formula & system & functional & remark & integrated IR absorption intensity per cell, summed over both in-plane polarisations [km/mol] \\
\hline
a-SiO$_2$ surface at a coverage of 4.1 OH/nm² & band of the bend of OH bonded to Si (mixed with the Si-O stretch of OH bonded to Si; the 2nd highest in wavenumber of 3 such; one mode per cell) at the reacting site before the step O-H* + (O)2Hf(NEtMe)2* → (O)3Hf(NEtMe)* + HNEtMe (earlier: Hf(NEtMe)4 binds at O-H and loses NEtMe as HNEtMe, then the grafted group loses NEtMe as HNEtMe to another O-H), cell area 1.5 nm² & DFT (PBEsol) & not checked against measurements; one small patch, and a learned potential made the glass; rough, from few k-points & 35 \\